{"formula": "thermal ALD of Ir on Ir(111) from Ir(CH2CHCHCH2)Cp, then O3", "case": "doses: 10 Pa for 2 s then 100 Pa for 10 s, with 5 s purges", "xc": "a mean-field microkinetic model on optB88-vdW//rev-vdW-DF2 (worse than guessing on published processes)", "remark": "this model missed its lab check; the model has no sink for the precursor's carbon, so any that stays limits growth; saturation is unsure, as dense layers rebuild the surface; no growth of Ir, with solid IrO2 favoured; that may be false, as this functional puts deposition too far uphill", "net Ir growth per cycle (200 °C) [atoms/nm²]": 0.00}